Simulation summary

With r2SCAN meta-GGA, we obtain for Ca2SeS2 (C2/m, No. 12) a mass per unit volume of 3.101 g/cc, a mean distance to the closest neighbouring atom of 2.658 angstrom, a cell length a of 7.534 angstrom, a unit cell dimension b of 5.475 angstrom, a c of 5.871 angstrom and a lattice parameter β (conventional cell) of 99.13 degrees.
Calculations on LuScTe (P4/nmm) with HSE06 hybrid DFT yield a calculated band gap Eg of 0.00 eV.
Calculations on RuTi3 (Immm, No. 71) with rVV10 yield a V/N of 15.9 Å³/atom.
Calculations on Au2Pd3Sr (P6/mmm, No. 191) with HSE06 hybrid DFT yield a calculated band gap Eg of 0.00 eV.
Calculations on Ti2N2O (I4/mmm, No. 139) with GGA-PBEsol yield an elastic stiffness c33 of 255.6 GPa, an elastic stiffness c44 of 28.66 GPa and a VRH Poisson's ratio of 0.387.
With r2SCAN meta-GGA, we obtain for LuYTl2Te3S (Pm) (remark: without LO-TO splitting) a maximum zone-center phonon frequency (no LO-TO splitting) of 227 cm-1.
Calculations on HfZrGe2O8 (I-4m2) (-0.8% biaxial strain in the (100) plane) with r2SCAN meta-GGA yield a V/N of 11.6 Å³/atom.
Calculations on CuNi (P-6m2, No. 187) (at the lattice parameters of PdCu) with vdW-DF2 yield a net spin moment of 0.13 μB/atom.
With PET-MAD-S 1.6+D3(BJ) (machine-learned potential), we obtain for In2ZnGeN4 (I-42m, No. 121) a V/N of 13.3 Å³/atom.
Calculations on AlBAs2 (R3m) (-3% uniaxial strain along [1-100], other dimensions held) with CAM-B3LYP yield a calculated min. direct gap of 4.521 eV, an E_strained − E_unstrained of 12.25 meV per atom and a uniaxial stress σ (positive in tension) of -6.115 GPa.
With HSE06 hybrid DFT, we obtain for Ga2BaPo4 (I422, No. 97) a V/N of 38.1 Å³/atom.
Calculations on Cs4STe (R-3m, No. 166) with PET-OMat-S (machine-learned potential) yield a lowest optical phonon frequency at Γ (imaginary shown as negative) of 31.56 cm-1.
With r2SCAN meta-GGA, we obtain for Au2RbCsTe2Se4 (C2, No. 5) (under uniaxial strain of +0.5% in the [100] direction) (remark: doubtful: two programs disagree under PBEsol) a calculated band gap Eg of 1.32 eV.
With MACE-MPA-0 (machine-learned potential), we obtain for cesium lead bromide (I4/mcm, No. 140) (under biaxial strain of +0.8% in the (110) plane) an E_strained − E_unstrained of 0.699 meV per atom and a ⟨σ∥⟩ (tension positive) of 0.328 GPa.
Calculations on Pb2SSe2Te (P3m1, No. 156) with HSE06 hybrid DFT yield a calculated band gap Eg of 0.00 eV.
With r2SCAN meta-GGA, we obtain for IrPTe (Pmn2_1, No. 31) (remark: without LO-TO splitting) a maximum zone-center phonon frequency (no LO-TO splitting) of 408 cm-1.